Q: What does PBEsol give for Pd3Ru2PtSi3 in Amm2 (+2% biaxial strain in the (001) plane, other dimensions held)?
A: The nearest-neighbor distance averaged over all atoms is 2.430 angstrom, the minimum first-shell coordination distance d_min of Pt is 2.385 angstrom and the largest Pt–ligand distance in the first coordination shell is 3.000 angstrom.